{"formula": "otherwise adsorbate-free Si(001)-(2×1)", "case": "reaction BH2* → BH* + H* (decomposition of an adsorbed fragment; the group's H moves to a surface Si atom that is three or more bonds from its site, and its B atom bonds to a surface Si atom that is two bonds from its site) at neighbouring atoms of two dimers in one row (Si-BH2 and Si-H), 2.36 nm² cell", "xc": "r²SCAN+rVV10", "remark": "a state with two lone dangling bonds may have a lower, spin-polarized form; the reference surface isn't in its lowest form; the surface rearranged as it relaxed", "ΔZPE of reaction [eV]": 0.01}
{"formula": "adsorbate-free Si-terminated Ge(001) surface with 2×1 periodicity", "case": "reaction Ge2H6(g) → GeH3* + GeH3* (dissociative adsorption; the two halves go to facing atoms of two dimer rows) at whichever two nearby dimer atoms give the lowest path (bare Si and bare Si), 2.56 nm² cell", "xc": "r²SCAN+rVV10", "remark": "a state with two lone dangling bonds may have a lower, spin-polarized form", "zero-point correction to ΔE_rxn, from the separated reactants to the product [eV]": 0.04}